Computed values

formula & symmetry & functional & formation enthalpy [eV atom⁻¹] & expt. \\
\hline
PtNb$_2$Se$_4$S$_2$ & C2/m & r2SCAN+rVV10 & -0.86 & - \\
CoLaGeSi & P2$_1$/m & r2SCAN meta-GGA & -0.71 & - \\
In$_2$FeLa$_8$ & C2/m & r2SCAN meta-GGA & -0.22 & - \\
KLuFeS3 & Cm & r2SCAN meta-GGA & -1.59 & - \\
ordered Ba$_{0.5}$Ca$_{0.5}$CdF$_4$ & Pmmm & r2SCAN meta-GGA & -3.29 & - \\
AlInAu$_3$ & P2$_1$/m & r2SCAN meta-GGA & -0.26 & - \\
Y3AgGa2 & P-3m1 & r2SCAN meta-GGA & -0.56 & - \\
GaRh$_3$Pu$_2$ & R$\bar{3}$m & r2SCAN meta-GGA & -0.80 & - \\
Cu$_2$Cs$_3$Cl$_7$ & Ccce & r2SCAN+U+rVV10 & -1.57 & - \\
cesium hexafluoroarsenate (CsAsF$_6$) & R$\bar{3}$ & r2SCAN meta-GGA & -2.67 & - \\
Al$_7$Pd$_5$Y & Imm2 & r2SCAN meta-GGA & -0.77 & - \\
GaCoZr & P$\bar{6}$2m & r2SCAN meta-GGA & -0.53 & - \\
zirconium fluoride (ZrF$_4$) & I4$_1$/amd & r2SCAN meta-GGA & -4.00 & ZrF4 (monoclinic, C2/c): formation enthalpy = -1911.3 kJ/mol, or -3.9619 eV/atom (298 K) \\
Ir$_3$Zr$_2$Hf & Immm & r2SCAN meta-GGA & -1.01 & - \\
Tm3Ni13B2 & P6/mmm & r2SCAN meta-GGA & -0.45 & - \\
silver bismuth selenide (AgBiSe$_2$) & Fdd2 & r2SCAN+rVV10 & -0.29 & AgBiSe2 (P-3m1): formation enthalpy = -94.1 kJ/mol (298 K, EMF) \\